Simulation summary

Cu3Au-type Mg₃In (110) surface
functional: DFT-r2SCAN
surface energy γ: 0.7 J/m^2